Calculated properties

- NiCuZnAl [F-43m], (110) surface, 4.1 Å film: PET-OMat-S (machine-learned potential) surface energy per unit area 1.29 J/m2
- Bi2Ge3O9 [P63/m], Zn substituting for Bi, 1 in 4: LDA (remark: doubtful: the moment doesn't fit the electron count, so bands are partly filled on this k-mesh) total magnetic moment per cell 0.694 μ_B, largest single-site spin moment (m$_{max}$) 0.090 μ_B
- Sc$_{3}$Ir$_{2}$In$_{3}$ [P$\bar{6}$2m], (10$\bar{1}$0) face, thickness t = 12.8 Å: HISS (remark: doubtful) average DOS within approximately ±0.2 eV of the Fermi level 0.494 states/eV per atom
- Cd3Hg4ZnTe8 [Pm], neutral Te vacancy (site 6 of 8), 32-atom cell, from the pure elements: HSE06 (remark: doubtful: it includes the strain energy of another functional's geometry) E$_{form}$ 2.03 eV